Calculated properties

orthorhombic (NH4)2Se2 in Amm2
functional: r2SCAN+rVV10
m*_h,a: 0.62 mₑ
hole effective mass along the c axis: 5.8 mₑ
hole effective mass along b: 8.0 mₑ

rhombohedral ThPuO4 in R-3m
functional: r²SCAN
ab-plane hole mass: 9.9 mₑ
hole effective mass along the c axis: 5.4 mₑ

monoclinic Tl2HgPuSe4 in P2/m
functional: r2SCAN+rVV10
m*_h (5° off [101]): 0.30 mₑ
hole effective mass along b: 0.49 mₑ
m*_h (12° off [10−1]): 4.7 mₑ

triclinic C16H10CuN12 in P-1
functional: r2SCAN+rVV10
hole eff. mass (7° from a): 7.8 mₑ
m*_h (28° off [01−1]): 31 mₑ
m*_h (12° off [111]): 36 mₑ

monoclinic RbCoRuCl6 in C2
functional: r2SCAN+U+rVV10
hole eff. mass (5° from a): 4.9 mₑ
valence-band hole effective mass at an angle of 5° to the reciprocal axis c*: 28 mₑ
hole effective mass along b: 44 mₑ

orthorhombic Cs2ZnGe2O6 in C222_1
functional: r²SCAN
hole effective mass along the c axis: 5.6 mₑ
m*_h,a: 10 mₑ
hole effective mass along b: 22 mₑ

Tl2GaF5 in Cmcm
functional: r²SCAN
hole effective mass along the c axis: 0.88 mₑ
hole effective mass along b: 2.0 mₑ
m*_h,a: 2.7 mₑ

K6FeBr8 in I4/mmm
functional: r2SCAN+U+rVV10
ab-plane hole mass: 46 mₑ
hole effective mass along the c axis: 31 mₑ

triclinic C4H12N2O13Sr2 in P-1
functional: r2SCAN+rVV10
[101] hole mass: 3.2 mₑ

orthorhombic KNa2CuBr4 in Cmcm
functional: r2SCAN+rVV10
m*_h,a: 1.1 mₑ
hole effective mass along the c axis: 19 mₑ

hexagonal MoTeSe in P-6m2
functional: r2SCAN+rVV10
ab-plane hole mass: 0.94 mₑ
hole effective mass along the c axis: 14 mₑ

CaPdF4 in I4/mcm
functional: r²SCAN
ab-plane hole mass: 19 mₑ
hole effective mass along the c axis: 7.8 mₑ